the study of adsorption in HSE06 (starting from r2SCAN's structures) predicts that the (001) surface of ZrVSi [P4/nmm] (slab: large) has a hybrid-DFT (HSE06) adsorption energy for *O of -1.706 eV.
the study of adsorption in HSE06 (starting from r2SCAN's structures) gives the (101) surface plane of GaNiLu [Pnma, No. 62] a hybrid-DFT (HSE06) adsorption energy for *O of -1.86 eV, a hybrid-DFT (HSE06) adsorption energy for *N of -1.26 eV and a ΔΔE_ads(N − O) from HSE06 hybrid DFT of 0.604 eV.
the study of adsorption in HSE06 (starting from r2SCAN's structures) predicts that the (011) surface plane of Ta₂ZrC₂ [Immm, No. 71] has a hybrid-DFT (HSE06) adsorption energy for *O of -2.934 eV.
the study of adsorption in HSE06 (starting from r2SCAN+rVV10's structures) predicts that the (110) surface plane of chalcopyrite SnCdAs₂ has a hybrid-DFT (HSE06) adsorption energy for *O of 1.41 eV, a hybrid-DFT (HSE06) adsorption energy for *S of 0.19 eV and a ΔΔE_ads(O − S) from HSE06 hybrid DFT of 1.22 eV.
the study of adsorption in HSE06 (starting from r2SCAN+rVV10's structures) predicts that the (100) surface plane of Sc₂Se₃ [Fddd, No. 70] has a hybrid-DFT (HSE06) adsorption energy for *O of 1.34 eV, a hybrid-DFT (HSE06) adsorption energy for *S of 0.05 eV and a ΔΔE_ads(O − S) from HSE06 hybrid DFT of 1.29 eV.
the study of adsorption in HSE06 (starting from r2SCAN's structures) gives the (112) surface of V3B4 [Immm] a hybrid-DFT (HSE06) adsorption energy for *O of -1.257 eV.
the study of adsorption in HSE06 (starting from r2SCAN's structures) predicts that the (001) surface plane of Rh₃NiDy₄ [Pmmm, No. 47] has a hybrid-DFT (HSE06) adsorption energy for *O of -2.11 eV, a hybrid-DFT (HSE06) adsorption energy for *N of -1.69 eV and a ΔΔE_ads(N − O) from HSE06 hybrid DFT of 0.418 eV.
the study of adsorption in HSE06 (starting from r2SCAN+rVV10's structures) predicts that the (010) surface plane of ordered SiTe₀.₇₅Se₀.₂₅ [P2/c, No. 13] has a hybrid-DFT (HSE06) adsorption energy for *O of 0.03 eV, a hybrid-DFT (HSE06) adsorption energy for *S of -0.47 eV and a ΔΔE_ads(O − S) from HSE06 hybrid DFT of 0.50 eV.
the study of adsorption in HSE06 (starting from r2SCAN's structures) gives the (110) surface plane of chalcopyrite BeSiP₂ a hybrid-DFT (HSE06) adsorption energy for *O of 0.10 eV, a hybrid-DFT (HSE06) adsorption energy for *S of -0.12 eV and a ΔΔE_ads(O − S) from HSE06 hybrid DFT of 0.22 eV.
the study of adsorption in HSE06 (starting from r2SCAN's structures) gives the (0001) surface of CaAl2Ge2 [P-3m1] a hybrid-DFT (HSE06) adsorption energy for *O of 0.41 eV.
the study of adsorption in HSE06 (starting from r2SCAN's structures) gives the (130) surface plane of GaZr₄N₂ [Cmcm, No. 63] a hybrid-DFT (HSE06) adsorption energy for *O of -3.064 eV.
the study of adsorption in HSE06 (starting from r2SCAN+rVV10's structures) predicts that the (010) surface of MgCd2Se3 [Imm2] has a hybrid-DFT (HSE06) adsorption energy for *O of 2.19 eV, a hybrid-DFT (HSE06) adsorption energy for *S of 1.08 eV and a ΔΔE_ads(O − S) from HSE06 hybrid DFT of 1.10 eV.
the study of adsorption in HSE06 (starting from r2SCAN+rVV10's structures) gives the (102) surface of Ga4SnSb2Te [I-42m] a hybrid-DFT (HSE06) adsorption energy for *O of 0.59 eV, a hybrid-DFT (HSE06) adsorption energy for *S of -0.38 eV and a ΔΔE_ads(O − S) from HSE06 hybrid DFT of 0.97 eV.
the study of adsorption in HSE06 (starting from r2SCAN's structures) predicts that the (101) surface of CaB4 [Pnma] has a hybrid-DFT (HSE06) adsorption energy for *O of -2.50 eV, a hybrid-DFT (HSE06) adsorption energy for *S of -3.15 eV and a ΔΔE_ads(O − S) from HSE06 hybrid DFT of 0.66 eV.
the study of adsorption in HSE06 (starting from r2SCAN's structures) predicts that the (013) surface plane of Pt₂Ti [Immm, No. 71] has a hybrid-DFT (HSE06) adsorption energy for *O of -1.669 eV.
the study of adsorption in HSE06 (starting from r2SCAN+rVV10's structures) gives the (110) surface plane of chalcopyrite CdSiAs₂ a hybrid-DFT (HSE06) adsorption energy for *O of 0.27 eV, a hybrid-DFT (HSE06) adsorption energy for *S of -0.20 eV and a ΔΔE_ads(O − S) from HSE06 hybrid DFT of 0.47 eV.
the study of adsorption in HSE06 (starting from r2SCAN's structures) predicts that the (10-12) surface of Hf2MoC3 [P-3m1] has a hybrid-DFT (HSE06) adsorption energy for *O of -0.121 eV.
the study of adsorption in HSE06 (starting from r2SCAN+rVV10's structures) predicts that the (110) surface plane of AlAgTe₂ [I4̄2d, No. 122] has a hybrid-DFT (HSE06) adsorption energy for *O of 0.77 eV, a hybrid-DFT (HSE06) adsorption energy for *S of 0.15 eV and a ΔΔE_ads(O − S) from HSE06 hybrid DFT of 0.62 eV.
the study of adsorption in HSE06 (starting from r2SCAN's structures) gives the (101) surface plane of PtY₃Ge₂ [Pnma, No. 62] a hybrid-DFT (HSE06) adsorption energy for *O of -3.174 eV.
the study of adsorption in HSE06 (starting from r2SCAN's structures) gives the (110) surface of B2 NiGa [Pm-3m] a hybrid-DFT (HSE06) adsorption energy for *O of 0.84 eV, a hybrid-DFT (HSE06) adsorption energy for *N of 1.36 eV and a ΔΔE_ads(N − O) from HSE06 hybrid DFT of 0.52 eV.